{"compound": "OH-terminated amorphous HfO₂ (6.7 OH nm⁻²)", "system": "reaction O-H* + HfCp2Cl2 → O-Hf(C5H5)Cl2* + CpH (HfCp2Cl2 = dichlorobis(cyclopentadienyl)hafnium) at a full inhibitor layer of bis(dimethylamino)dimethylsilane (bound by SiMe2(NMe2)2 + H* → SiC4H12N* + C2H7N; 1.7 per nm²), 1.19 nm² slab cell, gas phase at 10 Pa", "method": "transition-state theory on HSE06-D3(BJ)//r2SCAN+rVV10", "remark": "not checked against measurements; from a constrained structure, not a true saddle; includes a rearrangement of the surface; one patch of a glass that a learned potential made; with estimated vibrations", "log10 of the site-normalized net reaction rate in s⁻¹ at 150 °C, with competing channels neglected": -24.5, "log10 of the site-normalized net reaction rate in s⁻¹ at 250 °C, with competing channels neglected": -20.2, "log10 of the site-normalized net reaction rate in s⁻¹ at 350 °C, with competing channels neglected": -17.3}
{"compound": "low-density a-InGaZnO₄ model with ρ = 5.53 g·cm⁻³", "system": "O atom (neighbours Ga at 1.86 Å (which has 4 O), Zn at 1.94 Å (4 O), In at 2.32 Å (6 O), In at 2.40 Å (6 O)), non-defective cell, melt-quench realization 4", "method": "r2SCAN", "remark": "not checked against measurements; a learned potential made the glass", "O 1s BE shift (initial state only) vs. mean O BE of the defect-free film [eV]": 0.02}
{"compound": "bilayer of α-In2Se3 (fourfold side up) on α-In2Se3 (fourfold side down) midway between AbBcA BaCcB and AbBcA CbAaC stacking", "system": "site letters run upward through the stack, cations lowercase and anions uppercase", "method": "HSE06-D3(BJ) on r2SCAN+rVV10 geometries", "remark": "not checked against measurements; a layer's own planes slip at some shifts, so it may keep its form only by symmetry; sensitive to the layer spacing, which this method didn't relax", "E − E(AbBcA BaCcB) [meV per unit cell]": 32.81}
{"compound": "W_5 cluster on the clean α-Al₂O₃(0001) surface", "system": "most stable structure located, not reacted with the substrate", "method": "rev-vdW-DF2", "remark": "the same calculation in r2SCAN+rVV10 missed its lab check", "−E_form per atom of the adsorbed cluster, relative to isolated adatoms (positive = stable) [eV]": 3.28, "binding energy of one atom to the rest of the adsorbed cluster, relative to an isolated adatom (positive if bound) [eV]": 3.95, "energy per atom above the bulk-metal reference [eV]": 2.92, "E_bind per atom, free-atom reference (positive = stable) [eV]": 5.81, "energy required to break up into separate 3- and 2-atom clusters on the surface [eV]": 4.96}
{"compound": "unmodified WO₃(001) in the monoclinic phase", "system": "ordered monolayer of the thiol C12H26S (R-SH → RS* + H*, R = dodecyl, H* on a surface anion)", "method": "BEEF-vdW on rev-vdW-DF2 geometries", "remark": "not checked against measurements; a small difference, which magnifies errors; at one density or more, protons moved, so the layer isn't quite the equation's product", "differential reaction energy per molecule from 1.84 to 3.69 molecules/nm² (negative = favorable) [eV]": -1.4}
{"compound": "O vacancy with extra NH, near the a-HfO₂/a-InGa₃Zn₂O₈ interface", "system": "0.2 angstroms inside the HfO₂ (amorphous) from interface 1", "method": "HSE06", "remark": "one site in one model; not checked against measurements", "energy released on binding a free NH radical (positive if bound), charge 0 throughout [eV]": 4.67}
{"compound": "gas-phase dissociative ionization e⁻ + GeMe3(OtBu) → GeMe2(OtBu)⁺ + CH3 + 2 e⁻", "method": "PBE0-D3(BJ)//ωB97X-D3(BJ)", "remark": "not checked against measurements", "thermodynamic threshold (T = 0 K) [eV]": 9.38}
{"compound": "a-InGaZnO (In:Ga:Zn = 1:3:2)", "system": "O atom (bonded to 1 In and 2 Ga; 2.70 Å from the defect) at interstitial H (charge -1; as H on metal; nearest metals Zn at 1.8 Å, In at 1.8 Å, Ga at 2.6 Å, Zn at 2.9 Å and Zn at 3.0 Å)", "method": "r2SCAN", "remark": "not checked against measurements; a learned potential made the glass; usually not the lowest form at this charge; without the cell's charged background, about 0.2 eV higher per unit of positive charge; with the core hole its sign may differ", "O 1s BE shift (initial state only) vs. mean O BE of the defect-free film [eV]": -0.20, "initial-state O 1s core-level binding energy shift relative to the same atom in the defect-free structure [eV]": -0.26}
{"compound": "bare (110) face of molybdenum", "system": "Mo(CO)6 adsorbed, 1.12 nm² periodic slab model", "method": "optB88-vdW//r2SCAN+rVV10", "remark": "not checked against measurements; the adsorbed molecule has a nearly broken bond", "adsorption energy for molecular (undissociated) adsorption, negative if favorable [eV]": -4.51}
{"compound": "Ru₂Al₃", "space_group": "I4/mmm, tetragonal", "system": "randomly distributed Al_Ru substitutional defects, c = 6.0/100 per lattice site, or 15% relative to Ru sites only", "method": "r2SCAN on PBEsol geometries", "approx. Al share of PDOS(E_F) [%]": 16, "approx. Ru share of PDOS(E_F) [%]": 84}
{"compound": "surface decomposition of Ni(CO)* to Ni* + CO* on the mixed Ni/Si termination of NiSi(111)", "method": "RPBE//rev-vdW-DF2", "remark": "this method puts whole depositions too far uphill", "reaction energy relative to isolated adsorbed species, without coadsorbate interactions [eV]": 0.84}
{"compound": "surface reaction cyclo[C(C)CCHCHCH](a) → CCHCHCHCC(a) on the Ir(111) facet", "method": "r2SCAN+rVV10//rev-vdW-DF2", "remark": "the same calculation in rev-vdW-DF2 missed its lab check", "barrier height from the adsorbed reactant to the transition state [eV]": 1.03}
{"compound": "amorphous SiO2 with 4.1 F per nm²", "system": "etch step (*O)2SiF2 + CF2(g) → (*O)SiF2-CF2-*O (CF2 inserting into the Si-O back bond), at a site with one Si that starts bonded to F at 1.56, F at 1.58, O at 1.60 and O at 1.61 Å, whose 1.61 Å bond breaks, 1.45 nm² cell", "method": "r2SCAN+rVV10", "remark": "one edge is a state of the slab's back; one patch of a glass that a learned potential made; one site of one small amorphous model; the surface is metastable, as it has a lower form", "highest occupied level of the slab relative to the vacuum level before reaction [eV]": -8.84, "lowest unoccupied orbital energy of the initial slab on the absolute vacuum scale [eV]": -2.35}
{"compound": "the reaction cyclo[CH(Si)CHCHCHCH]* → (Cp)* + Si* on Ni-terminated δ-Ni2Si(100) (axes b < a < c)", "method": "optB88-vdW//rev-vdW-DF2", "remark": "the same calculation in rev-vdW-DF2 missed its lab check", "barrier height from the adsorbed reactant to the transition state [eV]": 0.63}
{"compound": "aqueous species Ni(C₂F₃O₂)(H₂O)₅⁺", "system": "octahedral, triplet, ligand bound by 1 carboxyl O; ligand, in any protonation state: trifluoroacetate", "method": "ωB97M-V/SMD//B3LYP-D4 with 12 explicit outer waters", "intrinsic atomic orbital charge summed over the explicit outer waters [e]": 0.34}
{"compound": "SrTiO₃ with the perovskite structure", "system": "(001) film at 0% biaxial strain, space group Cc, pseudocubic axes a ≤ b", "method": "PBEsol on r2SCAN+rVV10 geometries", "remark": "this method missed its lab check; its symmetry isn't settled", "a-axis high-frequency permittivity ε_∞": 6.21, "high-frequency dielectric constant along b": 6.21, "cc component of the high-frequency dielectric tensor ε_∞": 6.22}
{"compound": "clean AlN(10-10) surface", "system": "surface Al atom (bonded to 3 N, and to O of the adsorbate; 0.1 Å above the adsorbate-free surface's top heavy atom) beside reacted MeOH (split into CH3O (on Al) and H (on N)), adsorbate coverage of 1.08 per nm²", "method": "PBEsol ΔSCF on r2SCAN+rVV10 geometries", "remark": "its lab check passed, but had no case like this; its calibration, in a metal, may not carry over; other products may be lower", "Al 2p3/2 core-level binding energy (CLBE, from the surface's pre-adsorption vacuum level, aligned to one measured peak) [eV]": 77.76}
{"compound": "the gas-phase dissociative ionization e⁻ + CF3CH2OCF2CHF2 → CHF2CF2OCHCF3⁺ + H + 2 e⁻", "system": "parent molecule: 1,1,2,2-tetrafluoroethyl 2,2,2-trifluoroethyl ether", "method": "PBE0-D3(BJ)//ωB97X-D3(BJ)", "thermodynamic threshold (T = 0 K) [eV]": 12.50}
{"compound": "B₄C", "space_group": "Cm, monoclinic", "system": "N_C, at the 2a Wyckoff position, CN = 4 (B), d_avg = 1.56 Å, Δμ_i = 0 for all exchanged species, referenced to the pure elements", "method": "r2SCAN with HSE06 band edges", "remark": "not checked against measurements", "defect formation energy E^f for a mid-gap Fermi level [eV]": -0.40, "ground-state defect charge for E_F − E_V = E_g/2 [e]": 1}
{"compound": "interstitial C near the interface of SiO2 on the polar faces of 4H-SiC", "system": "3.3 Å into the amorphous SiO2 from interface 1, the Si face, (0001), of 4H-SiC against SiO2, bonded to 1 O + 1 Si at charge +2, bonded to 1 O + 2 Si at charge -2", "method": "r2SCAN", "remark": "one site in one model; one charge is only metastable; includes a wider rearrangement of the stack; the same calculation in HSE06 missed its lab check", "E(+2/+1) − E_V in terms of the 4H-SiC valence band edge [eV]": -0.12}
{"compound": "CC(O)C(O)O(ads) → CCO(ads) + CO₂(ads) on Cu(111)", "method": "harmonic transition-state theory on RPBE//rev-vdW-DF2", "log10 k_f(200 °C) in s⁻¹": 13.0, "log10 k_f(300 °C) in s⁻¹": 13.1, "log10 k_f(400 °C) in s⁻¹": 13.1, "lg(k_rev/s⁻¹) at 300 °C, site-normalised, unit coverages": -9.2}
{"compound": "zinc-blende GaAs", "space_group": "F-43m", "system": "interstitial N, charge +1, atom: As with 1 N at 1.90 Å and 3 Ga at 2.45 to 2.64 Å, 1.9 Å from the defect", "method": "r2SCAN", "ground-state partial charge on arsenic from Bader analysis [e]": 0.02, "Bader charge difference Δq of As (defective minus pristine crystal) [e]": 0.69}
{"compound": "gaseous AlMe(tBu)", "system": "name: (tert-butyl)(methyl)aluminium", "method": "r2SCAN-D4//ωB97X-D3(BJ)", "adiabatic ionisation potential (AIP) [eV]": 6.11}
{"compound": "two-atom system of uncharged Ti and Te in free space", "system": "unrestricted formalism, lowest electronic state obtained", "method": "scalar-relativistic r2SCAN", "total spin squared ⟨S²⟩ at an interatomic distance of 0.6 Å": 0.00, "total spin squared ⟨S²⟩ at an interatomic distance of 0.7 Å": 0.00, "total spin squared ⟨S²⟩ at an interatomic distance of 0.8 Å": 0.00, "total spin squared ⟨S²⟩ at an interatomic distance of 0.9 Å": 0.00, "total spin squared ⟨S²⟩ at an interatomic distance of 1 Å": 0.00, "total spin squared ⟨S²⟩ at an interatomic distance of 1.1 Å": 6.03}
{"compound": "thermal atomic layer deposition of Mo₃Si from MoBr₄ followed by SiH₂Cl₂ on the Si-terminated Mo₃Si(110) surface", "system": "doses: 10 Pa for 2 s then 100 Pa for 10 s, with 5 s purges", "method": "a mean-field microkinetic model on rev-vdW-DF2 (worse than guessing on published processes)", "remark": "this model missed its lab check; growth from the precursor alone may be false; some by-products' volatility is assumed; self-limited growth, off the film's composition", "net per-cycle Mo growth at 100 °C [atoms/nm²]": 3.3, "net per-cycle Si growth at 100 °C [atoms/nm²]": 6.5, "net per-cycle Mo growth at 200 °C [atoms/nm²]": 6.9, "net per-cycle Si growth at 200 °C [atoms/nm²]": 14}
{"compound": "Si(100)-(2×1), with one NH2 and one H on each dimer, and every NH2 on the same side of the row", "system": "reaction BuSH → SBu* + H* (by S-H scission, opening one of the surface's Si-Si bonds; BuSH = butanethiol), 1.18 nm² cell", "method": "rev-vdW-DF2//r2SCAN+rVV10", "remark": "r2SCAN+rVV10 missed its lab check on barriers", "activation barrier relative to the adsorbed state [eV]": 1.48, "ΔE_TS (vs. separated reactants) [eV]": 0.95}
{"compound": "a-InGaZnO (In:Ga:Zn = 3:1:2)", "system": "O atom (bonded to 2 In and 1 Zn; to 2 In and 2 Zn without the defect; 2.88 Å from the defect) at an O vacancy holding two H (charge 0; as two H on metals; the missing O was bonded to 2 In and 1 Ga; nearest metals In at 1.8 Å, Ga at 2.1 Å, In at 2.4 Å, Ga at 3.1 Å and Zn at 3.4 Å)", "method": "r2SCAN", "remark": "not checked against measurements; a learned potential made the glass; includes a lasting rearrangement of the glass; with the core hole its sign may differ", "O 1s BE shift (initial state only) vs. mean O BE of the defect-free film [eV]": -0.30, "initial-state O 1s core-level binding energy shift relative to the same atom in the defect-free structure [eV]": -0.29}
{"compound": "zinc-blende CdS", "space_group": "F-43m, cubic", "system": "Er_Cd", "method": "HSE06 + a hydrogenic model with r2SCAN's band mass", "remark": "this method missed its lab check; 4f levels left out", "donor level (+1/0) above E_v [eV]": 2.08, "donor level (+1/0) below E_c [eV]": 0.03}
{"compound": "Ca3Au", "space_group": "Pnma", "system": "r2SCAN structure, axes c < a < b", "method": "r2SCAN with spin–orbit coupling + Boltzmann transport with a constant mean free path", "remark": "not checked against measurements", "orbital magnetoresistance with the field perpendicular to the current (three-axis average, field × mean free path = 100 T nm) [%]": 5.7, "orbital magnetoresistance with the field perpendicular to the current (three-axis average, field × mean free path = 1000 T nm) [%]": 130, "longitudinal orbital magnetoresistance Δρ/ρ at Bℓ = 100 T nm, averaged over three axes [%]": 2.3, "longitudinal orbital magnetoresistance Δρ/ρ at Bℓ = 1000 T nm, averaged over three axes [%]": 29}
{"compound": "an adlayer of NH2 on Al/Sc-terminated Al3Sc(111)", "system": "1.16 nm² cell", "method": "rev-vdW-DF2", "eΦ at an adsorbate coverage of 6.9 per nm² [eV]": 2.71, "layer-averaged Bader charge of the adsorbates at a surface density of 6.9 nm⁻² [e]": -0.83, "eΦ at an adsorbate coverage of 8.6 per nm² [eV]": 2.51, "layer-averaged Bader charge of the adsorbates at a surface density of 8.6 nm⁻² [e]": -0.83, "eΦ at an adsorbate coverage of 10.3 per nm² [eV]": 2.36, "layer-averaged Bader charge of the adsorbates at a surface density of 10.3 nm⁻² [e]": -0.83}
{"compound": "β-Ga2O3 (C2/m) with H on 1.67% of the O sites (9.5×10²⁰ cm⁻³)", "system": "periodic array of neutral dopants, site beside 3 Ga (1 of them tetrahedral), at the undoped r2SCAN lattice, site symmetry m, no spin-orbit coupling", "method": "HSE06 on r2SCAN geometries", "remark": "this method missed its lab check; another form is close in energy, and other methods may prefer it", "computed carrier-induced bandgap shift at matched electron density (undoped host, uniform neutralising background) [eV]": -0.108, "absorption-edge upshift ΔE (undoped host + jellium, same electron concentration n) [eV]": 0.978, "electron optical effective mass (undoped host, same electron concentration, jellium background) [m₀]": 0.404, "bare plasma energy of the jellium-doped host at the same electron density [eV]": 1.80}
{"compound": "amorphous In-Ga-Zn oxide (In:Ga:Zn = 2:1:1)", "system": "O atom (bonded to 2 In and 1 Ga; 3.59 Å from the defect) at an O vacancy (charge 0; the missing O was bonded to 4 In; nearest metals In at 1.9 Å, In at 2.2 Å, In at 2.6 Å, In at 2.7 Å and Zn at 3.2 Å)", "method": "LAK on r2SCAN geometries", "remark": "such values missed their lab check; a learned potential made the glass", "¹⁷O quadrupole coupling constant (C_Q) [MHz]": 5.37}